Calculated properties

formula, case, method, remark, result
a-InGaZnO4 (cooling rate 270 K/ps), "Ga atom (neighbours O at 1.77, 1.85, 1.89 and 1.91 Å; nearest metal Ga at 2.98 Å; 2.09 Å from the defect) at an O vacancy (charge +2; the missing O was bonded to 1 In and 2 Ga; nearest metals Ga at 1.6 Å, Ga at 2.1 Å, In at 2.3 Å, In at 3.3 Å and Zn at 3.6 Å)", r²SCAN, such values missed their lab check; a learned potential made the glass; includes a lasting rearrangement of the glass, quadrupole coupling C_Q of ⁷¹Ga -28.6 MHz; field-gradient asymmetry η 0.67
non-crystalline In–Ga–Zn oxide with [In]:[Ga]:[Zn] = 1:2:1, "Ga atom (bonded to 4 O; 3.41 Å from the defect) at interstitial H (charge -1; as a hydroxyl; nearest metals Zn at 2.4 Å, Ga at 2.5 Å, Zn at 2.6 Å, Ga at 2.7 Å and Zn at 2.7 Å)", HSE06 on r2SCAN geometries, "such values missed their lab check; a learned potential made the glass; it may ionize in a larger cell; metals trap two of the electrons, and in HSE06 such forms are almost never as stable as charge +1", quadrupole coupling C_Q of ⁷¹Ga 22.4 MHz
amorphous In-Ga-Zn oxide (In:Ga:Zn = 1:3:2), "Ga atom (bonded to 4 O; 3.94 Å from the defect) at interstitial H (charge +1; as a hydroxyl; nearest metals Ga at 2.5 Å, Ga at 2.6 Å, In at 2.9 Å, In at 3.3 Å and Zn at 3.5 Å)", HSE06 on r2SCAN geometries, such values missed their lab check; a learned potential made the glass, quadrupole coupling C_Q of ⁷¹Ga 10.7 MHz
amorphous form of Ga2O3, "Ga atom (bonded to 4 O; 3.48 Å from the defect) at interstitial H (charge -1; as H on metal; nearest metals Ga at 1.6 Å, Ga at 1.7 Å, Ga at 2.5 Å, Ga at 2.6 Å and Ga at 3.2 Å)", LAK on r2SCAN geometries, "such values missed their lab check; a learned potential made the glass; usually not the lowest form at this charge; the sign means little, as η is near 1", quadrupole coupling C_Q of ⁷¹Ga -10.0 MHz
non-crystalline In–Ga–Zn oxide with [In]:[Ga]:[Zn] = 2:1:1, "Ga atom (bonded to 6 O; 3.99 Å from the defect) at an O vacancy holding one H (charge -1; as H on metal; the missing O was bonded to 3 In and 1 Zn; nearest metals Zn at 1.9 Å, In at 2.2 Å, In at 2.2 Å, In at 2.8 Å and Zn at 3.5 Å)", HSE06 on r2SCAN geometries, "such values missed their lab check; a learned potential made the glass; it may ionize in a larger cell; metals trap two of the electrons, and in HSE06 such forms are almost never as stable as charge +1; the sign means little, as η is near 1", quadrupole coupling C_Q of ⁷¹Ga 6.7 MHz
amorphous InGaO_x (In/Ga = 2/1), "Ga atom (bonded to 5 O; 3.77 Å from the defect) at interstitial H (charge -1; as H on metal; nearest metals Ga at 1.8 Å, In at 1.8 Å, In at 2.9 Å, Ga at 3.0 Å and Ga at 3.3 Å)", HSE06 on r2SCAN geometries, such values missed their lab check; a learned potential made the glass; usually not the lowest form at this charge, quadrupole coupling C_Q of ⁷¹Ga -24.4 MHz
non-crystalline In–Ga–Zn oxide with [In]:[Ga]:[Zn] = 1:1:4, "Ga atom (bonded to 4 O; 3.54 Å from the defect) at an O vacancy holding one H (charge -1; as H on metal; the missing O was bonded to 1 In and 3 Zn; nearest metals Zn at 1.6 Å, Zn at 1.8 Å, In at 2.0 Å, Zn at 2.1 Å and Zn at 3.5 Å)", HSE06 on r2SCAN geometries, "such values missed their lab check; a learned potential made the glass; it may ionize in a larger cell; metals trap two of the electrons, and in HSE06 such forms are almost never as stable as charge +1", quadrupole coupling C_Q of ⁷¹Ga 10.9 MHz
amorphous InGaO_x (In/Ga = 1/1), "Ga atom (bonded to 4 O; 3.34 Å from the defect) at interstitial H (charge +1; as a hydroxyl; nearest metals Ga at 2.4 Å, In at 2.7 Å, In at 2.8 Å, Ga at 3.1 Å and Ga at 3.3 Å)", LAK on r2SCAN geometries, "such values missed their lab check; a learned potential made the glass; the sign means little, as η is near 1", quadrupole coupling C_Q of ⁷¹Ga -4.0 MHz